SCAN predicts that B2NAs (P-4m2) (-1.5% uniaxial strain along [001], other dimensions held) (remark: doubtful: so small a gap may close between the k-points) has a calculated electronic band gap of 0.0 eV.